PBE+U run on Y2ZnCrO6 (P21/c, No. 14) finished: lattice parameter a = 5.324 angstrom, lattice parameter b = 5.636 angstrom, c-axis lattice parameter = 9.218 angstrom, β (conventional cell) = 124.2 °
PBEsol run on Ti2NbVO8 (Cm, No. 8), +1% isotropic strain within the (001) plane finished: lattice parameter a = 12.46 angstrom, lattice parameter b = 3.816 angstrom, c-axis lattice parameter = 6.525 angstrom, density = 4.122 g/cm³, ⟨d_NN⟩ = 1.870 angstrom, minimum first-shell distance around Ti = 1.844 angstrom
PBE run on ScBAs2 (Cm, No. 8), -3% isotropic strain within the (001) plane finished: lattice parameter a = 14.95 angstrom, lattice parameter b = 3.343 angstrom, c-axis lattice parameter = 8.438 angstrom, density = 5.061 g/cm³, ⟨d_NN⟩ = 2.220 angstrom, minimum first-shell distance around Sc = 2.496 angstrom
PBEsol run on rock-salt strontium telluride finished: lattice parameter a = 6.608 angstrom, density = 4.955 g/cm³, ⟨d_NN⟩ = 3.304 angstrom, minimum first-shell distance around Te = 3.304 angstrom, largest Te–ligand distance in the first coordination shell = 3.304 angstrom; vs lab value: a = 6.66 Å (cF8), density 4.83 g/cm³ (rock-salt)